DFT results

| Formula | Case | Theory | Remark | Result |
|---|---|---|---|---|
| AlCl3 precursor or reactant on an unpassivated α-Al2O3(0001) surface | molecular adsorption, coverage 0.73 nm⁻² | RPA+rSE@PBEsol//r2SCAN+rVV10 | not checked against measurements; counts from the monomer, though the vapour can be largely dimers | binding energy to the surface (negative if bound) -5.44 eV |
| (111) face of silicon with all top-layer atoms singly terminated by CH<sub>3</sub> | etch step (*Si)3Si(CH3) + H2O(g) + H2O(g) → (*Si)3Si(OH) + CH4(g) + H2O(g) (H2O replacing CH3, with a second H2O as the proton's relay), A<sub>cell</sub> = 1.15 nm² | HSE06-D3(BJ)//r2SCAN+rVV10 with a ωB97M-V cluster correction | r2SCAN+rVV10 missed its lab check on barriers | forward barrier from the adsorbed state 3.55 eV; transition-state energy relative to the separated reactants 3.13 eV; backward activation energy E<sub>a</sub>,b (adsorbed products as reference) 4.37 eV |
| clean Mo(110) | reaction BCl3 → BCl2* + Cl* (dissociative adsorption), in-plane supercell area 1.12 nm² | r2SCAN+rVV10 | - | Bader charge of the reacting B atom at the transition state 0.94 e; Bader charge of the reacting Cl atom at the transition state -0.58 e |
| amorphous indium gallium zinc oxide with an atomic ratio of In:Ga:Zn = 2:2:1 | Ga atom (bonded to 4 O at 1.79 to 1.89 Å), non-defective cell, melt-quench realization 4 | r2SCAN with semicore states | such values missed their lab check; a learned potential made the glass | C_Q (e²qQ/h) of ⁷¹Ga -13.3 MHz |
| amorphous ternary oxide containing indium and gallium in a mole ratio of 2 to 1 | Ga atom (bonded to 4 O; to 5 O without the defect; 3.54 Å from the defect) at an O vacancy (charge +2; the missing O was bonded to 2 In and 1 Ga; nearest metals Ga at 1.8 Å, In at 2.5 Å, In at 2.6 Å, In at 2.9 Å and In at 3.4 Å) | LAK on r2SCAN geometries | such values missed their lab check; a learned potential made the glass; includes a lasting rearrangement of the glass | C_Q (e²qQ/h) of ⁷¹Ga 18.5 MHz |
| a-Si<sub>3</sub>N<sub>4</sub> with an areal density of 4.3 per nm² for NH<sub>2</sub> and 4.3 per nm² for NH | tricarbonyl(trimethylenemethane)ruthenium adsorbed, in-plane cell area 1.16 nm² | optB88-vdW//r2SCAN+rVV10 | not checked against measurements; one patch of a glass that a learned potential made; the slab has a lower form | adsorption energy for molecular (undissociated) adsorption, negative if favourable -0.78 eV |
| methyl-functionalized amorphous SiO<sub>2</sub> (model of SiOCH) with 2.8 Si-CH<sub>3</sub>/nm² and 1.4 OH/nm² | butanal adsorbed, 1.45 nm² slab cell, gas phase at 10 Pa | transition-state theory on ωB97M-V//r2SCAN+rVV10 | not checked against measurements; one patch of a glass that a learned potential made; the slab may have a lower form | log10 of the equilibrium fractional coverage by the intact molecule at 250 °C, ignoring reactions -5.7 |
| polar orthorhombic ZrO<sub>2</sub> | substitutional lanthanum on the zirconium site | HSE06 | less sure for a partly filled d or f shell; the host's gap may be too narrow; not checked against measurements | (−/+) CTL above the VBM 0.98 eV; (−/+) CTL below the CBM 4.55 eV |